Simulation summary

Task: estimate the r2SCAN+U ΔSCF estimate, scaled to measurement result for KNaSiF$_{6}$ in F$\bar{4}$3m, no. 216 (site: K).
Answer: estimated lowest Eu²⁺ 4f→5d absorption energy 3.99 eV

Task: estimate the r2SCAN+U ΔSCF, scaled to measurement result for matlockite-type SrBrF.
Answer: estimated lowest Eu²⁺ 4f→5d absorption energy 3.46 eV